1. Nd2O2(O2) [C2/m]: DFT (r2SCAN) Fröhlich polaron constant α of conduction electrons 2.49, electron polaron binding energy 156 meV, polaron-renormalized electron effective mass 1.5 mₑ, Fröhlich electron-phonon coupling parameter for holes 3.43, hole polaron stabilization energy 217 meV, m_pol (holes) 4.4 mₑ
2. CuBS2 [I-42d]: DFT (r2SCAN) Fröhlich polaron constant α of conduction electrons 0.179, electron polaron binding energy 12 meV, polaron-renormalized electron effective mass 0.46 mₑ, Fröhlich electron-phonon coupling parameter for holes 0.246, hole polaron stabilization energy 17 meV, m_pol (holes) 0.82 mₑ
3. BaLaAgTeSe2 [Cmcm]: r2SCAN+rVV10 and r2SCAN Fröhlich polaron constant α of conduction electrons 2.48, electron polaron binding energy 47 meV, polaron-renormalized electron effective mass 1.7 mₑ, Fröhlich electron-phonon coupling parameter for holes 1.94, hole polaron stabilization energy 36 meV, m_pol (holes) 0.81 mₑ
4. Ba2ZrSe2S2 [I4/mmm]: r2SCAN+rVV10 and r2SCAN Fröhlich polaron constant α of conduction electrons 1.48, electron polaron binding energy 45 meV, polaron-renormalized electron effective mass 0.47 mₑ, ⟨ħω_LO⟩ 30 meV
5. LaCuS2 [P21/c]: DFT (r2SCAN) Fröhlich polaron constant α of conduction electrons 1.14, electron polaron binding energy 36 meV, polaron-renormalized electron effective mass 0.75 mₑ, Fröhlich electron-phonon coupling parameter for holes 1.20, hole polaron stabilization energy 38 meV, m_pol (holes) 0.77 mₑ
6. Cs2Hg3S4 [Ibam]: r2SCAN+rVV10 and r2SCAN Fröhlich polaron constant α of conduction electrons 2.18, electron polaron binding energy 39 meV, polaron-renormalized electron effective mass 0.47 mₑ, ⟨ħω_LO⟩ 17 meV
7. Ba4InTaO8 [Cmmm]: DFT (r2SCAN) Fröhlich polaron constant α of conduction electrons 2.40, electron polaron binding energy 140 meV, polaron-renormalized electron effective mass 0.90 mₑ, Fröhlich electron-phonon coupling parameter for holes 4.34, hole polaron stabilization energy 261 meV, m_pol (holes) 5.3 mₑ
8. Tl3VSe4 [I-43m]: r2SCAN+rVV10 and r2SCAN Fröhlich polaron constant α of conduction electrons 2.64, electron polaron binding energy 36 meV, polaron-renormalized electron effective mass 2.4 mₑ, ⟨ħω_LO⟩ 13 meV
9. CuCo4AlSe8 [F-43m]: DFT (r2SCAN) Fröhlich polaron constant α of conduction electrons 0.042, electron polaron binding energy 1.4 meV, polaron-renormalized electron effective mass 0.82 mₑ, Fröhlich electron-phonon coupling parameter for holes 0.072, hole polaron stabilization energy 2.5 meV, m_pol (holes) 4.1 mₑ
10. LaAlMoO6 [P312]: DFT (r2SCAN) Fröhlich polaron constant α of conduction electrons 3.65, electron polaron binding energy 232 meV, polaron-renormalized electron effective mass 3.1 mₑ, Fröhlich electron-phonon coupling parameter for holes 4.73, hole polaron stabilization energy 312 meV, ⟨ħω_LO⟩ 61 meV
11. Au2(SeO3)2(SeO4) [Cmc21]: r2SCAN+rVV10 and r2SCAN Fröhlich polaron constant α of conduction electrons 1.18, electron polaron binding energy 67 meV, polaron-renormalized electron effective mass 0.68 mₑ, Fröhlich electron-phonon coupling parameter for holes 2.67, hole polaron stabilization energy 154 meV, m_pol (holes) 6.0 mₑ
12. SrY2O4 (strontium yttrate) [Fd-3m]: DFT (r2SCAN) Fröhlich polaron constant α of conduction electrons 2.08, electron polaron binding energy 141 meV, polaron-renormalized electron effective mass 0.70 mₑ, Fröhlich electron-phonon coupling parameter for holes 4.03, hole polaron stabilization energy 282 meV, m_pol (holes) 4.6 mₑ